{"formula": "Hg4SrZn3O8", "sg": "R-3m", "xc": "MACE-MPA-0+D3(BJ) (machine-learned potential)", "elastic stiffness constant C44 [GPa]": 1.27, "ω_max(Γ) of the simulation cell [1/cm]": 634.3, "formation energy referenced to the R-3m phases of HgZnO2 and HgSrO2 [meV/atom]": 54.47, "Poisson's ratio νH in the Hill approximation": 0.415}
{"formula": "ScNi2Ag", "sg": "P4/mmm", "xc": "SevenNet-l3i5 (machine-learned potential)", "elastic stiffness constant C44 [GPa]": 61.28, "Poisson's ratio νH in the Hill approximation": 0.343}
{"formula": "ordered Cd0.4Hg0.4Zn0.2Te", "sg": "I-4m2", "xc": "Stillinger-Weber (force field)", "elastic stiffness constant C44 [GPa]": 19.87, "Poisson's ratio νH in the Hill approximation": 0.326, "polycrystalline P-wave velocity [km/s]": 3.167, "shear sound speed (polycrystalline) [km/s]": 1.608, "ΘD (elastic) [K]": 167.9}
{"formula": "ordered Ba0.5Ca0.5F", "sg": "R-3m", "xc": "PBEsol", "elastic stiffness constant C44 [GPa]": 19.61, "Poisson's ratio νH in the Hill approximation": 0.310, "polycrystalline P-wave velocity [km/s]": 4.301, "shear sound speed (polycrystalline) [km/s]": 2.257, "ΘD (elastic) [K]": 255.1}
{"formula": "LaZn3Si", "sg": "I4mm", "xc": "MACE-MPA-0 (machine-learned potential)", "elastic stiffness constant C44 [GPa]": 59.41, "Poisson's ratio νH in the Hill approximation": 0.247, "polycrystalline P-wave velocity [km/s]": 4.656, "shear sound speed (polycrystalline) [km/s]": 2.697, "ΘD (elastic) [K]": 332.7}
{"formula": "TiSn4S7Se3", "sg": "P3m1", "xc": "MACE-MPA-0+D3(BJ) (machine-learned potential)", "elastic stiffness constant C44 [GPa]": 10.90, "Poisson's ratio νH in the Hill approximation": 0.248}
{"formula": "In2CS", "sg": "P-4m2", "xc": "PBE0+SOC", "elastic stiffness constant C44 [GPa]": 47.11, "Poisson's ratio νH in the Hill approximation": 0.301, "polycrystalline P-wave velocity [km/s]": 5.120, "shear sound speed (polycrystalline) [km/s]": 2.730, "ΘD (elastic) [K]": 331.4}
{"formula": "Y5ScAl4", "sg": "P4/mmm", "xc": "PET-MAD-S 1.6 (machine-learned potential)", "elastic stiffness constant C44 [GPa]": 58.47, "Poisson's ratio νH in the Hill approximation": 0.226, "polycrystalline P-wave velocity [km/s]": 5.135, "shear sound speed (polycrystalline) [km/s]": 3.053, "ΘD (elastic) [K]": 345.6}